Calculated properties

## Cu$_4$MoO$_5$ (I$\bar{4}$, No. 82)
DFT-r2SCAN results
ε$_{elec}$ from r2SCAN: 7.87